Crystal, Symmetry, Functional, Modulus of rigidity (G) [GPa], Modulus of elasticity [GPa], Poisson's coefficient ν, ρ_calc [g/cm³], Bulk modulus (K) [GPa], AU
rhombohedral Pd6Ca2Si, #166, r2SCAN meta-GGA, 25.2, 70.6, 0.40, 7.89, 118, 1.9
Cr2Ni3Rh3, Pmmm, r2SCAN meta-GGA, 120, 300, 0.25, 9.83, 202, 0.50